Task: estimate the r2SCAN result for ZnSc₇N₈(100) surface (space group #225).
Answer: surface energy 1.25 J/m^2

Task: estimate the r2SCAN result for La₆RhO₁₂(314̄2) surface (space group #148) (remark: may be polar).
Answer: surface energy 0.93 J/m^2

Task: estimate the r2SCAN result for Mg₄Ta₂WO₁₂(101̄7) surface (space group #148).
Answer: surface energy 1.13 J/m^2

Q: What does r2SCAN give for CaPt₄Sn₁₂(310) surface (space group #204)?
A: The surface energy is 0.79 J/m^2.

Task: estimate the r2SCAN+rVV10 result for cubic cesium cadmium bromide(210) surface.
Answer: surface energy 0.29 J/m^2

Q: What does r2SCAN give for the (010) surface of Hf2O (space group Pnnm)?
A: The surface energy is 1.97 J/m^2.

Q: What does r2SCAN+rVV10 give for CdZn₃Se₄(210) surface (space group #31)?
A: The surface energy is 0.48 J/m^2.

Task: estimate the r2SCAN+U result for MgFeScO₄(112̄0) surface (space group #160).
Answer: surface energy 1.41 J/m^2